At the r²SCAN level, nickel at the Σ9 (221)[1$\bar{1}$0] symmetric tilt grain boundary in fcc copper (site of lowest segregation energy, one solute atom per 0.77 nm²) shows a r$_{min}$(Ni–Cu) measured from the solute of 2.44 Å, a Bader partial charge of the Ni impurity atom of -0.08 e and a Voronoi cell volume of the Ni solute of 11.1 Å^3.